DFT results

HCl-dosed m-HfO2(-111), initially clean, at an uptake of 3.1 HCl nm⁻², in-plane supercell area: 1.31 nm2
functional: r²SCAN+rVV10
remark: a rebuilt layer, which a real surface needn't reach
Q_Bader (mean) of added H bound to 1 O: 0.62 e
mean bonded H-O interatomic distance, added H attached to 1 O: 0.974 Å